rev-vdW-DF2 gives C2H4 adsorbed on Rh(111) with an C precoverage of 4.0 nm⁻² (1.01 nm² cell) a d_min(C–Rh), adsorbate C to surface Rh of 2.18 angstrom, an internal C-H bond length of the adsorbate of 1.09 angstrom and a C–C bond length in the adsorbate of 1.41 angstrom.